Simulation summary

PBEsol, with HSE06's band energies predicts that NaHoSe2 (R-3m) (carriers: electrons) has a DOS effective mass m*d of electrons with HSE06 band energies of 1.23 m₀.
PBEsol, with HSE06's band energies gives 2H-MoS2 (carriers: electrons) a DOS effective mass m*d of electrons with HSE06 band energies of 3.03 m₀.
PBEsol, with HSE06's band energies predicts that TlScSe2 (R-3m) (carriers: electrons) has a DOS effective mass m*d of electrons with HSE06 band energies of 1.92 m₀.